We ran optB88-vdW//r²SCAN+rVV10 on the reaction O-H* + Hf(MeCp)2Me(OMe) → O-Hf(MeCp)2(OMe)* + CH4 (Hf(MeCp)2Me(OMe) = methoxo(methyl)bis(methylcyclopentadienyl)hafnium) at a full inhibitor layer of trimethoxy(propyl)silane (bound by Si(nPr)(OMe)3 + H* → SiC5H13O2* + CH4O; 2.8 per nm²) on amorphous SiO2 with 4.1 OH per nm² (1.45 nm² cell) (remark: not checked against measurements; a structure isn't fully relaxed; from a constrained structure, not a true saddle; one patch of a glass that a learned potential made; the slab has a lower form) and found that its transition-state energy (relative to the separated reactants) is 3.27 eV, its activation barrier (from the adsorbed state) is 4.27 eV and its shift of the transition-state energy by the inhibitor (inhibited less uninhibited surface, each at its best site) is 4.33 eV.
When the reaction HfCp2Cl2 → C10H9Cl2Hf* + H* (by C-H scission; HfCp2Cl2 = dichlorobis(cyclopentadienyl)hafnium) at a full inhibitor layer of acetylacetone (enol) (bound by Hacac → C5H7O2* + ½ H2; 2.5 per nm²), less one molecule per cell, on Ru(0001) (clean surface) (cell footprint 1.57 nm²) is calculated with r²SCAN+rVV10 (remark: not checked against measurements), the transition-state energy (relative to the separated reactants) is -0.30 eV, the activation barrier (from the adsorbed state) is 0.86 eV, the shift of the transition-state energy by the inhibitor (inhibited less uninhibited surface, each at its best site) is 1.80 eV and the reaction energy (from the separated reactants to the adsorbed products) is -0.68 eV.
When the reaction N-H* + HfCl4 → N-HfCl3* + HCl at a full inhibitor layer of methanesulfonic acid (bound by MeSO3H + NH2* → CH3SO3* + NH3; 3.4 per nm²), less one molecule per cell, on a-Si₃N₄ surface bearing 4.3 NH₂ groups and 4.3 NH groups per nm² (cell footprint 1.16 nm²) is calculated with r²SCAN+rVV10 (remark: not checked against measurements; an unconfirmed saddle; its edge-sharing tetrahedra may be unusually reactive; one patch of a glass that a learned potential made; the slab has a lower form), the transition-state energy (relative to the separated reactants) is -0.04 eV, the activation barrier (from the adsorbed state) is 1.15 eV and the shift of the transition-state energy by the inhibitor (inhibited less uninhibited surface, each at its best site) is 1.24 eV.
When the reaction O-H* + Hf(MeCp)2Me(OMe) → O-Hf(MeCp)2Me* + MeOH (Hf(MeCp)2Me(OMe) = methoxo(methyl)bis(methylcyclopentadienyl)hafnium) at a full inhibitor layer of butylphosphonic acid (bound by BuPO3H2 + OH* → PC4H10O3* + H2O; 3.3 per nm²), less one molecule per cell, on amorphous HfO₂ with 6.7 OH/nm² (cell footprint 1.19 nm²) is calculated with HSE06-D3(BJ)//r²SCAN+rVV10 (remark: not checked against measurements; from a constrained structure, not a true saddle; one patch of a glass that a learned potential made), the transition-state energy (relative to the separated reactants) is -0.33 eV, the activation barrier (from the adsorbed state) is 0.95 eV and the shift of the transition-state energy by the inhibitor (inhibited less uninhibited surface, each at its best site) is 0.52 eV.
We ran rev-vdW-DF2//r²SCAN+rVV10 on the reaction MoOF4 → MoF4* + O* at a full inhibitor layer of aniline (bound by aniline → C6H6N* + ½ H2; 2.0 per nm²), less one molecule per cell, on bare W(110) (1.48 nm² cell) (remark: not checked against measurements) and found that its transition-state energy (relative to the separated reactants) is -4.16 eV, its shift of the transition-state energy by the inhibitor (inhibited less uninhibited surface, each at its best site) is -0.57 eV and its reaction energy (from the separated reactants to the adsorbed products) is -4.72 eV.
We ran PBE0-D3(BJ) on r²SCAN+rVV10 geometries on the reaction Al-O + H2S → Al-SH + H-O of one molecule with one Al-O bond in non-crystalline Al₂O₃ (one representative bond, d(Al–O) = 1.75 Å, forming ∠Al–O–Al = 123° and 132°, attacked Al bound to 4 O, leaving O to 3 Al) (remark: barely checked against measurements; a learned potential made the glass; other bonds change too; probably about 0.2 eV too low, to judge by coupled cluster on molecules; the search is unsure in glasses with a metal; the attacked bond doesn't fully break) and found that its transition-state energy (relative to the free gas and the empty glass) is 3.82 eV.
When the reaction Mo(NtBu)2(NMe2)2 → Mo(NtBu)(NMe2)2* + NtBu* (Mo(NtBu)2(NMe2)2 = bis(tert-butylimido)bis(dimethylamido)molybdenum) at a full inhibitor layer of ethanol (bound by EtOH → C2H5O* + ½ H2; 5.9 per nm²), less one molecule per cell, on bare Mo(110) (1.54 nm² cell) is calculated with r²SCAN+rVV10 (remark: not checked against measurements; a higher saddle may lie on the way; a lower path may exist; from a constrained structure, not a true saddle; the reference layer relaxed to a lower form), the transition-state energy (relative to the separated reactants) is 3.33 eV, the activation barrier (from the adsorbed state) is 4.10 eV and the shift of the transition-state energy by the inhibitor (inhibited less uninhibited surface, each at its best site) is 8.16 eV.
We ran optB88-vdW//r²SCAN+rVV10 on the reaction HfCl4 → HfCl3* + Cl* at a full inhibitor layer of acetylacetone (enol) (bound by Hacac → C5H7O2* + ½ H2; 3.4 per nm²) on clean TiN(100) surface (cell footprint 1.78 nm²) (remark: not checked against measurements; from a constrained structure, not a true saddle) and found that its transition-state energy (relative to the separated reactants) is 0.38 eV, its activation barrier (from the adsorbed state) is 0.89 eV and its shift of the transition-state energy by the inhibitor (inhibited less uninhibited surface, each at its best site) is 2.22 eV.
We ran optB88-vdW//r²SCAN+rVV10 on the reaction Hf(NMe2)4 → C8H23HfN4* + H* (by C-H scission; Hf(NMe2)4 = tetrakis(dimethylamido)hafnium) at a full inhibitor layer of 1,3-dimethylimidazol-2-ylidene (bound by IMe → C5H7N2* + ½ H2; 3.4 per nm²) on Cu(111) (clean surface) (cell footprint 1.48 nm²) (remark: not checked against measurements; its electronic state is in doubt; the inhibitors move aside, over an unknown barrier) and found that its transition-state energy (relative to the separated reactants) is 1.06 eV and its activation barrier (from the adsorbed state) is 2.00 eV.